Calculated properties

compound & symmetry & system & theory & Bader partial charge q on one oxygen atom lying 2.6 Å from the defect center [e] & O QTAIM charge (single atom, 3.0 Å from the defect centre, lower-valued of 2 site types there) [e] & Bader charge on a single O atom at 3.0 Å from the defect centre, the higher of 2 distinct values there [e] & O QTAIM charge (single atom, 3.2 Å from the defect centre, lower-valued of 2 site types there) [e] & Bader charge on a single O atom at 3.2 Å from the defect centre, the higher of 2 distinct values there [e] & Bader partial charge q on one oxygen atom lying 3.3 Å from the defect center [e] \\
\hline
alpha-quartz SiO2 & P3221 & Ge on Si's site next to interstitial O, charge -2 & r2SCAN meta-GGA & -1.62 & -1.63 & -1.49 & -1.63 & -1.50 & -1.63 \\